crystal & space group & method & result & experimental value \\
\hline
MnNi$_{2}$ & #71 & r²SCAN & ρ 8.38 g/cm3; energy relative to the most stable decomposition products 105 meV atom⁻¹; cohesive energy (E$_{coh}$) 4.31 eV atom⁻¹; total DOS at the Fermi energy 0.90 per eV per atom & - \\
BiGeRuO7 & P1 & r²SCAN+rVV10 & ρ 6.35 g/cm3; energy relative to the most stable decomposition products 21 meV atom⁻¹; cohesive energy (E$_{coh}$) 4.63 eV atom⁻¹ & - \\
Bi$_{2}$HfO$_{6}$Pd & #166 & r²SCAN+rVV10 & ρ 9.17 g/cm3; energy relative to the most stable decomposition products 255 meV atom⁻¹; cohesive energy (E$_{coh}$) 5.04 eV atom⁻¹; total DOS at the Fermi energy 0.35 per eV per atom & - \\
FOV & #62 & r²SCAN+U & ρ 4.80 g/cm3 & FOV (rutile, P42/mnm): density 4.46 g/cm³ (directly observed density) \\
Cu$_{4}$FeLu$_{4}$Mn$_{3}$O$_{20}$Sc$_{4}$ & #1 & r²SCAN+U & ρ 6.18 g/cm3; energy relative to the most stable decomposition products 22 meV atom⁻¹ & - \\
Cr$_{6}$Ge$_{5}$SnTi$_{6}$ & #11 & r²SCAN & ρ 6.33 g/cm3; energy relative to the most stable decomposition products 75 meV atom⁻¹; cohesive energy (E$_{coh}$) 4.35 eV atom⁻¹; total DOS at the Fermi energy 0.51 per eV per atom & - \\
GeNb2O5 & P-1 & r²SCAN & ρ 4.64 g/cm3; energy relative to the most stable decomposition products 48 meV atom⁻¹; cohesive energy (E$_{coh}$) 6.35 eV atom⁻¹ & - \\
K2Cu4Co2S5 & I4/mmm & r²SCAN & ρ 4.39 g/cm3; energy relative to the most stable decomposition products 42 meV atom⁻¹; cohesive energy (E$_{coh}$) 3.79 eV atom⁻¹; total DOS at the Fermi energy 0.41 per eV per atom & - \\
BrHOSn & #55 & r²SCAN+rVV10 & ρ 4.86 g/cm3; energy relative to the most stable decomposition products 8 meV atom⁻¹; cohesive energy (E$_{coh}$) 3.61 eV atom⁻¹ & - \\
OSZn$_{2}$ & #4 & r²SCAN+rVV10 & ρ 4.74 g/cm3; energy relative to the most stable decomposition products 45 meV atom⁻¹; cohesive energy (E$_{coh}$) 3.60 eV atom⁻¹ & - \\
AgCu$_{2}$In$_{3}$ & #115 & r²SCAN & ρ 8.56 g/cm3; energy relative to the most stable decomposition products 42 meV atom⁻¹; cohesive energy (E$_{coh}$) 3.00 eV atom⁻¹; total DOS at the Fermi energy 0.26 per eV per atom & - \\
NbTe$_{3}$V & #156 & r²SCAN+rVV10 & ρ 6.96 g/cm3; cohesive energy (E$_{coh}$) 4.34 eV atom⁻¹; total DOS at the Fermi energy 0.263 per eV per atom & - \\
Fe$_{10}$S$_{21}$Zn$_{6}$ & #1 & r²SCAN & ρ 3.53 g/cm3; energy relative to the most stable decomposition products 56 meV atom⁻¹; cohesive energy (E$_{coh}$) 3.81 eV atom⁻¹ & - \\
BeCd$_{2}$Te$_{3}$ & #36 & r²SCAN+rVV10 & ρ 5.71 g/cm3; energy relative to the most stable decomposition products 13 meV atom⁻¹; cohesive energy (E$_{coh}$) 2.83 eV atom⁻¹ & - \\
C$_{2}$O$_{5}$Rh & #155 & r²SCAN+rVV10 & ρ 3.13 g/cm3; energy relative to the most stable decomposition products 67 meV atom⁻¹; cohesive energy (E$_{coh}$) 5.60 eV atom⁻¹ & - \\
O$_{5}$PV & #59 & r²SCAN & ρ 2.82 g/cm3; energy relative to the most stable decomposition products 187 meV atom⁻¹; cohesive energy (E$_{coh}$) 5.43 eV atom⁻¹ & - \\